Computed values

[DFT-LDA] beta-PbO (Pbcm), neutral Pb vacancy, 32-atom cell, Pb-rich (remark: doubtful: it includes the strain energy of another functional's geometry): defect formation energy = 3.66 eV